Calculated properties

compound & symmetry & system & method & remark & energy relative to the Pbcn structure [meV/atom] \\
\hline
CSe2 & P4_2/mnm & P42/mnm symmetry prior to optimization & LDA & doubtful: it relaxed to a cell whose proportions differ from the given one's by over 8% & 14.58 \\